Sr3CoZnO6 (R-3c), Al-for-Zn substitution (AlZn), 1-in-4 replacement by GGA-PBEsol → average DOS within approximately ±0.4 eV of the Fermi level 0.355 states/eV per atom, largest local magnetic moment (spin contribution) 0.624 μ_B
ZrPtPdIn (F-43m), Sn-for-In substitution (SnIn), 1-in-8 replacement by optB88-vdW → average DOS within approximately ±0.4 eV of the Fermi level 0.570 states/eV per atom
CsKNa2TeSe (Pm) by r²SCAN → calculated band gap Eg 2.47 eV
Ba3SrNb2O9 (P-3m1), Si-for-O substitution (SiO) (6-fold site), 1-in-18 replacement by PBE0 → calculated ε(lowest unoccupied) − ε(highest occupied) 0.000 eV
BaCuBiAs(100) (P4/nmm), slab thickness = 4.4 Å by vdW-DF2 (remark: doubtful) → work function Φ 4.31 eV
Hf2WPt (Cmmm) by GGA-PBEsol → B0 195 GPa
KAg3ZrS4 (P-43m) by DFT-LDA → mean atomic volume 24.9 Å³/atom
Ta5Si3 (Fmmm) by HSE03 → average DOS within approximately ±0.4 eV of the Fermi level 0.314 states/eV per atom
CaZrV2O8(100) (I-4m2), slab thickness = 7.0 Å by HISS+SOC → valence band maximum below the vacuum level 9.21 eV
TaWC2(11-20) (P-6m2), slab thickness = 7.4 Å by SOGGA (remark: doubtful: it includes the strain energy of another functional's geometry) → E_surf 3.57 J/m2
YSc2Al (P4mm), Pb substituting for Al, 1 in 8 by HSE → average DOS within approximately ±0.4 eV of the Fermi level 0.937 states/eV per atom
LaAuO(101) (P4/nmm), slab thickness = 10.6 Å by HSE → E_surf 0.61 J/m2
Pd2NiTe2 (Ibam), (110) surface, 10.9 Å film by HSE → work function Φ 4.66 eV
orthorhombic Cd2SnO4, neutral Cd interstitial (Cd_i), 28-atom simulation cell by HSE → calculated largest spacing between adjacent energy levels near the Fermi level 1.165 eV, calculated ε(lowest unoccupied) − ε(highest occupied) 0.000 eV
D011 NiAl3(001), slab thickness = 9.6 Å by r²SCAN → average DOS within approximately ±0.2 eV of the Fermi level 0.310 states/eV per atom
Au5Sn4(110) (I4/m), slab thickness = 14.4 Å by HSE → work function Φ 4.43 eV
Au2ZnAt4(101) (I-42m), slab thickness = 17.1 Å by HSE → CBM depth below vacuum 4.01 eV
NbW4S8Se2 (Cm), neutral W monovacancy (VW) (next to 4 S and 2 Se), 30-atom simulation cell by HSE → average DOS within approximately ±0.4 eV of the Fermi level 0.221 states/eV per atom
Ti2NbSn (Ama2), neutral antisite Sn on the Ti sublattice (SnTi) (site 2 of 2), 32-atom host supercell, chemical potentials taken from the elemental phases by r2SCAN+SOC (remark: doubtful: it includes the strain energy of another functional's geometry) → defect formation energy 0.59 eV
MgNi2Cu3 (R-3m), (0001) surface, 6.3 Å film by HSE (remark: doubtful: it includes the strain energy of another functional's geometry) → E_surf 1.11 J/m2
RbGeO6I (P312) by r²SCAN → mean atomic volume 15.7 Å³/atom
K2AuAgO4(010) (Amm2), slab thickness = 10.7 Å by vdW-DF3-opt2 → CBM depth below vacuum 3.92 eV
LaNi2Pt2Ga6 (Amm2) by r²SCAN → average DOS within approximately ±0.4 eV of the Fermi level 0.364 states/eV per atom
Mn3Pt12Sn (P4/mmm) by TASK → average DOS within approximately ±0.4 eV of the Fermi level 0.609 states/eV per atom, electron spin polarization in an energy window around EF 11.76 %, largest local magnetic moment (spin contribution) 4.245 μ_B